Calculated properties

Sr2Cd2As2S (R-3m) | r2SCAN+rVV10 | mean atomic volume: 26 Å³/atom
La4Ir9B2 (P-3m1), (10-12) surface | r2SCAN+rVV10 | specific surface energy: 2.2 J/m^2